Calculated properties

K₂CN₂ in C2/m by HSE06 -> ΔEf -0.5 eV per atom
AuSn2 in Pnnm by PET-MAD-S 1.6 (machine-learned potential) (remark: doubtful: it relaxed to a cell whose proportions differ from the given one's by over 8%) -> ΔEf -0.1 eV per atom; vs lab value: AuSn2 (Pbca): formation enthalpy -10.14 kcal/mol (298.15 K)
NbInTlLiTe₄ in I222 by LDA (remark: doubtful: it includes the strain energy of another functional's geometry) -> ΔEf -0.3 eV per atom
RbBrF6 in R-3m by optB88-vdW -> ΔEf -1.7 eV per atom
PbPo in F-43m by RPA@r2SCAN -> ΔEf 0.0 eV per atom
ZrMoN in P31m by r2SCAN -> ΔEf -0.9 eV per atom
Ag3Zn2Al in Cmmm by HSE06 -> ΔEf -0.1 eV per atom
MgHfIrZn in F-43m by optB88-vdW -> ΔEf -0.5 eV per atom